compound	system	method	mean NN distance [Å]	height difference Δz between the highest and lowest atoms [Å]	first-neighbor distance from a substitutional site to the film's host atoms [Å]
Pd2ZrMg	slab model of the (110) surface, around 9 angstroms thick, outermost magnesium swapped out for zinc	DFT-PBEsol	2.689	6.658	2.731